At the r2SCAN, against HSE06's band edges level, Te on Se's site in Bi2(SeO3)2(SeO4) (C2/c) shows a defect donor level below the conduction band edge of 4.17 eV, an acceptor charge transition level referenced to the VBM of 2.76 eV, a trap depth of the deepest defect level, relative to the nearest band edge of 2.23 eV, a peak emission energy E_em of the defect of 3.12 eV and a classical capture barrier of 2.32 eV.